DFT results

## rhombohedral NbAu$_{4}$ in R$\bar{3}$m
BEEF-vdW results
N(E) within ~0.2 eV of E$_{F}$: 0.503 states/eV per atom

## Be4CdTe5 in I-4m2
PET-OMAD-S+D3(BJ) (machine-learned potential) results
compression modulus: 58 GPa

## (001) orthorhombic GaAl$_{2}$PAs$_{2}$ surface in Immm, 17.0 Å thick film
HSE06 hybrid DFT results
remark: doubtful: it includes the strain energy of another functional's geometry
γ$_{surf}$: 0.65 J m-2

## AgInGeO4 in I-4
DFT (PBEsol) results
cell volume per atom: 16.2 A^3/atom

## CrVO4-type PVO4 in Cmcm
PBEsol+DMFT results
remark: not the ground state
largest long-lived d-shell local moment in the paramagnetic state: 1.979 μ_B
maximum equal-time d-shell moment: 2.158 μ_B

## orthorhombic Cr$_{2}$Fe in Fmmm
r²SCAN+SOC results
net spin moment: 0.70 μB per atom

## Mg5ZnO6 in P4/mmm, Cd substituting for Zn, 1 in 4
r2SCAN meta-GGA results
lattice parameter a: 2.999 Å
unit-cell edge length c: 12.74 Å
average nearest-neighbor distance at the 6-coordinate dopant site: 2.226 Å
volume change per atom: 1.866 %

## MgLaRhSi2 in I-4m2, Sb substituting for Si, 1 in 10
r²SCAN+SOC results
substitution energy E$_{sub}$: -0.24 eV